r2SCAN+rVV10 predicts that a surface Ru atom (bonded to 3 H and 9 Ru, and to Al of the adsorbate; level with the adsorbate-free surface's top heavy atom) beside intact adsorbed AlH3(NMe3) on Ru(0001) fully covered with fcc-site H (coverage 0.99 per nm²) has a minimum bond distance r_min(Ru–H) of 1.84 Å, a longest Ru-H bond distance of 1.88 Å, a minimum Ru–Ru bond length of 2.62 Å, a largest bonded Ru–Ru distance of 2.76 Å and a Ru(surface)-Al(adsorbate) bond distance of 2.71 Å.